alpha-cristobalite SiO2 (101) surface, single silanol coverage 4.9 /nm², reaction O-AlMe(OiPr)* + NH3 → O-Al(NH2)(OiPr)* + CH4 (co-reactant's ligand exchange; following O-H* + AlMe2(OiPr) → O-AlMe(OiPr)* + CH4; the grafted Al is bonded to one O and one OH of the surface), A = 1.63 nm² per surface cell by r²SCAN+rVV10 => H-C distance at the transition state (a bond that the reaction forms) 1.41 Å, Al-N distance at the transition state (a bond that the reaction forms) 1.87 Å, N-H distance at the transition state (a bond that the reaction breaks) 1.38 Å, Al-C distance at the transition state (a bond that the reaction breaks) 2.13 Å, lower bound on the transition state's imaginary frequency 1324 cm-1